Simulation summary

We ran r2SCAN on Hf substituting for Sc in ScPt2Ag in I4/mmm (1 in 8) and found that its mean density of states in a window of roughly ±0.4 eV centred on EF is 0.329 states/eV per atom.
We ran PBEsol on a neutral Ge-on-W antisite in WRu3Ge4 in R3 (32-atom cell, from the pure elements) and found that its ΔEf is 1.10 eV.
When a Se_Br center (3-fold site) in cesium lithium bromide Cs3Li2Br5 in Cm, #8 (1 in 15) is calculated with r2SCAN+D4, the energy of substitution is 2.84 eV.
When the (110) face of palladium gold tin antimonide PdAu2Sn2Sb2 in C2/m, #12 (7.9 Å film) is calculated with HSE06, the workfunction is 4.48 eV.
When Ag2PbMnCl6 in R-3 is calculated with r2SCAN, the bulk modulus B0 is 32 GPa.
We ran r2SCAN on a Cd_Mn center in CrMnFeGa intermetallic in F-43m, #216 (1 in 8) (remark: doubtful: it includes the strain energy of another functional's geometry) and found that its energy of substitution is 0.46 eV.
When a V_Ag^0 center in strontium lanthanum silver germanide SrLaAg2Ge2 in P-3m1, #164 (24-atom cell) is calculated with BEEF-vdW, the mean density of states in a window of roughly ±0.4 eV centred on EF is 0.664 states/eV per atom.
We ran PBEsol on the (010) face of Ba2Ag2Sn intermetallic in C2/c, #15 (9.4 Å film) and found that its specific surface energy is 0.72 J/m².